First-principles data

With r²SCAN, we obtain for RhPtAl$_2$ in P4/mmm an imaginary part of the interband dielectric function at 3 eV of 9.3 and an imaginary part of the interband dielectric function at 5 eV of 6.0.
Calculations on Sc4HfGa5 in P4/mmm with r²SCAN yield an imaginary part of the interband dielectric function at 3 eV of 17 and an imaginary part of the interband dielectric function at 5 eV of 12.
Calculations on Ni$_3$RhB$_2$ in C2/m with r²SCAN yield an imaginary part of the interband dielectric function at 0.5 eV of 68, an imaginary part of the interband dielectric function at 0.75 eV of 46, an imaginary part of the interband dielectric function at 1 eV of 35, an imaginary part of the interband dielectric function at 1.25 eV of 24, an imaginary part of the interband dielectric function at 1.5 eV of 21 and an imaginary part of the interband dielectric function at 2 eV of 18.
Calculations on Zr$_6$C$_3$ON$_2$ in C2/m with r²SCAN yield an imaginary part of the interband dielectric function at 0.5 eV of 59, an imaginary part of the interband dielectric function at 0.75 eV of 44, an imaginary part of the interband dielectric function at 1 eV of 20, an imaginary part of the interband dielectric function at 1.25 eV of 11, an imaginary part of the interband dielectric function at 1.5 eV of 9.2 and an imaginary part of the interband dielectric function at 2 eV of 4.6.